First-principles data

DFT-PBE predicts that WVO4 (P2/m) (+0.75% uniaxial strain along [001]) has a maximum distance from V to its first-shell neighbors of 2.004 angstrom and a mean lateral strain ε_lat of -0.276 %.